formula & space group & case & method & result \\
\hline
ZnW2O5 & P3m1 & - & DFT-r2SCAN & theoretical density 9.51 g/cc; energy relative to the most stable decomposition products 65 meV/atom; cohesive energy 5.89 eV atom⁻¹ \\
tetragonal SrCo₂GeO₆ & I4mm & - & r2SCAN+U & theoretical density 4.78 g/cc; energy relative to the most stable decomposition products 185 meV/atom \\
trigonal Ta₂VBi & P-3m1 & - & r2SCAN+rVV10 & theoretical density 12.50 g/cc; energy relative to the most stable decomposition products 90 meV/atom; cohesive energy 6.00 eV atom⁻¹; density of states at the Fermi level 0.83 per eV per atom \\
Ca3HfO5 & Pmma & no spin & DFT-r2SCAN & theoretical density 4.72 g/cc; cohesive energy 6.37 eV atom⁻¹ \\